Within ωB97M-V//r2SCAN+rVV10, (cyclopentadienyl)indium adsorbed on a full inhibitor layer of (dimethylamino)trimethylsilane (bound by SiMe3(NMe2) + H* → SiC3H9* + C2H7N; 2.8 per nm²), less one molecule per cell, on non-crystalline SiO2 with 4.1 surface OH groups per square nanometer (A = 1.45 nm² per cell) (remark: not checked against measurements; one patch of a glass that a learned potential made; the slab has a lower form) is found to have a molecular adsorption energy (negative if bound) of -0.67 eV.